* cubic Mg2RuH6 (Fm-3m, No. 225), (111) surface, d_slab = 3.8 Å: r²SCAN valence band maximum below the vacuum level 5.46 eV
* hexagonal PbS (P63/mmc, No. 194), (11-20) surface, d_slab = 12.2 Å: LDA valence band maximum below the vacuum level 4.45 eV; vs measured: PbS (Fm-3m): ionisation energy = 5 eV (photoemission threshold)
* monoclinic MgLu2TiO6 (P21/c, No. 14), (010) surface, d_slab = 8.3 Å: HSE03 valence band maximum below the vacuum level 6.81 eV
* monoclinic FePSe (P21/c, No. 14), (001) surface, d_slab = 10.6 Å: HISS valence band maximum below the vacuum level 5.88 eV
* hexagonal BaMo3Te3 (P63/m, No. 176), (0001) surface, d_slab = 4.6 Å: GGA-PBEsol valence band maximum below the vacuum level 4.65 eV
* Ca3Al2O6 (I4/mmm), (101) surface, 3.6 Å film: vdW-DF3-opt1 valence band maximum below the vacuum level 5.72 eV
* tetragonal Ba3ZnN2O (P4/mmm, No. 123), (110) surface, d_slab = 14.4 Å: LDA valence band maximum below the vacuum level 2.70 eV
* MgCd2Hg2Te5 (R3m), (11-20) surface, 9.2 Å film: r²SCAN valence band maximum below the vacuum level 5.46 eV
* hexagonal YbAuSb (P63mc, No. 186), (10-10) surface, d_slab = 8.1 Å: HSE valence band maximum below the vacuum level 4.41 eV
* rhombohedral Sb2S2Te (R3m, No. 160), two-dimensional crystal, 2 layers thick: HISS (remark: doubtful) valence band maximum below the vacuum level 4.58 eV
* alpha-TeO2, (101) surface, d_slab = 12.2 Å: WC valence band maximum below the vacuum level 5.73 eV
* K2CuCoH6, (11-20) slab, approximately 11 Å thick, indexed in the ordered unit cell, with Cl on the outermost H sites: r²SCAN valence band maximum below the vacuum level 5.44 eV
* trirutile Cr2TeO6, (001) surface, d_slab = 9.1 Å: r²SCAN valence band maximum below the vacuum level 7.19 eV
* trigonal Ge3SeTe2 (P3m1, No. 156), (11-20) surface, d_slab = 6.1 Å: LAK valence band maximum below the vacuum level 5.05 eV
* rhombohedral Pb2Sn2S3Se (R-3m, No. 166), (10-10) surface, d_slab = 4.8 Å: HSE valence band maximum below the vacuum level 4.75 eV
* CsLiSnCl6 (P312), (11-20) surface, 13.0 Å film: HSE valence band maximum below the vacuum level 7.35 eV
* rhombohedral Pb2CdSn2S5 (R-3m, No. 166), (11-20) surface, d_slab = 4.1 Å: HSE valence band maximum below the vacuum level 5.26 eV
* cubic LiI (Fm-3m, No. 225), (110) surface, d_slab = 6.3 Å: HSE valence band maximum below the vacuum level 6.17 eV; vs measured: LiI (Fm-3m): ionisation energy = 7.3 eV (photoemission threshold)
* rhombohedral SrCa8Bi6 (R-3, No. 148), (10-11) surface, d_slab = 14.8 Å: PBEsol+D3(BJ) valence band maximum below the vacuum level 3.35 eV
* BaAgSbSe3 (P21/m), (010) surface, 6.3 Å film: HSE valence band maximum below the vacuum level 4.79 eV
* monoclinic CsH2N (P21/m, No. 11), (010) surface, d_slab = 10.4 Å: r²SCAN valence band maximum below the vacuum level 3.02 eV
* rhombohedral ordered Mg0.5Cd0.5S (R3m, No. 160), (11-20) surface, d_slab = 4.1 Å: r2SCAN+D3(BJ)-ATM valence band maximum below the vacuum level 6.54 eV
* monoclinic AgGeSiP3 (Cm, No. 8), (010) surface, d_slab = 7.5 Å: WC valence band maximum below the vacuum level 5.24 eV
* tetragonal Rb2PdH2 (I4/mmm, No. 139), (110) surface, d_slab = 9.0 Å: rSCAN valence band maximum below the vacuum level 3.26 eV
* TlCdSb (Pnma), (010) surface, 9.9 Å film: vdW-DF-C09 valence band maximum below the vacuum level 4.06 eV
* Al2S3, point defect Zn_Al (6-fold site) in a sheet, 1 out of 8: r2SCAN+rVV10 (remark: doubtful) valence band maximum below the vacuum level 6.75 eV
* rhombohedral ZnInAsSe (R3m, No. 160), (11-20) surface, d_slab = 8.3 Å: LDA valence band maximum below the vacuum level 5.45 eV
* monoclinic NiWO4, (010) surface, d_slab = 16.9 Å: HLE16 (remark: not the ground state) valence band maximum below the vacuum level 9.64 eV
* tetragonal ZnSe (P42/mnm, No. 136), (100) surface, d_slab = 10.3 Å: LDA valence band maximum below the vacuum level 6.01 eV; vs measured: ZnSe (phase not stated): ionisation energy = 6.82 eV (photothreshold)
* orthorhombic Cu2SiS3 (Fdd2, No. 43), (010) surface, d_slab = 16.5 Å: HSE valence band maximum below the vacuum level 5.95 eV
* orthorhombic LiInS2, (100) surface, d_slab = 10.3 Å: r2SCAN+D3(BJ)-ATM valence band maximum below the vacuum level 6.17 eV
* rhombohedral ordered Cd0.8Zn0.2O (R3m, No. 160), (11-20) surface, d_slab = 5.2 Å: HSE valence band maximum below the vacuum level 6.35 eV